| Crystal | Case | Theory | Remark | ω_harm (intensity-weighted mean) [cm^-1] | Harmonic wavenumber after deuteration (H → D) [cm^-1] |
|---|---|---|---|---|---|
| α-cristobalite SiO2(101) surface with 4.9 single silanol groups per nm² | band of the skeletal bend at C bonded to O and Ru (mixed with the skeletal bend at Ru bonded to six C and O; the highest in wavenumber of 3 such; 2 modes per cell) at the reacting site after the step Ru(chd)(CO)3 → Ru(chd)(CO)2* + CO (chd = 1,3-cyclohexadiene), supercell cross-section 1.6 nm² | r2SCAN+rVV10 | such values missed their lab check in r2SCAN+rVV10; the product may have lower forms | 577 | 561 |